According to r²SCAN, InAlO<sub>3</sub> (space group Pm-3m, no. 221) has a DOS near E<sub>F</sub> (about ±0.2 eV) of 0.165 states/eV per atom.
According to GGA-PBEsol, CsLuTi<sub>2</sub>O<sub>6</sub> (space group Amm2, no. 38) (at 4.5 GPa) has an atomic volume of 12 Å³/atom.
At the rev-vdW-DF2 level, SnMgS<sub>2</sub> (space group P4mm, no. 99) shows an E<sub>form</sub> of -0.8 eV atom⁻¹.
At the PET-OMat-S (machine-learned potential) level, Cd<sub>6</sub>SnSe<sub>7</sub> (space group I4/mmm, no. 139) shows a K<sub>0</sub> of 56 GPa.